DFT results

According to PBEsol+D3, AlGa3PBi2Sb (Cm) (remark: doubtful: it includes the strain energy of another functional's geometry) has a formation energy of -0.07 eV/atom.
According to DFT-LDA, Mo$_{2}$SeTe$_{3}$ (P2$_{1}$/m) (remark: doubtful: it includes the strain energy of another functional's geometry) has a formation energy of -0.34 eV/atom.
According to DFT-LDA, NiCoWMn (Fmmm) has a formation energy of -0.05 eV/atom.
According to DFT (PBEsol), NiCo$_{3}$SiGe (Pm) has a formation energy of -0.40 eV/atom.
At the PET-MAD-S 1.6 (machine-learned potential) level, HfGe$_{2}$Si$_{3}$N$_{8}$ (Cm) shows a formation energy of -0.74 eV/atom.
At the DFT (PBE) level, TiHfN$_{2}$ (P4/nmm) shows a formation energy of -1.73 eV/atom.
At the DFT (r2SCAN) level, InScRbCsF$_{6}$ (F-43m) (remark: doubtful: it includes the strain energy of another functional's geometry) shows a formation energy of -3.29 eV/atom.
According to r²SCAN+D3(BJ), WCu$_{2}$P$_{2}$Cl$_{2}$ (Fmm2) has a formation energy of -0.17 eV/atom.
At the PET-MAD-S 1.6+D3(BJ) (machine-learned potential) level, Ga$_{4}$SeS$_{5}$ (P1) shows a formation energy of -0.86 eV/atom.
According to optB88-vdW, a nanosheet of In$_{2}$SeS (R3m) (number of layers: 1) (remark: doubtful: it includes the strain energy of another functional's geometry) has a formation energy of -0.51 eV/atom.
According to DFT (PBEsol), Mn3Fe (Pm-3m) has a formation energy of 0.00 eV/atom.
At the DFT (PBEsol) level, tetragonal zircon bismuth vanadium tetraoxide shows a formation energy of -2.05 eV/atom.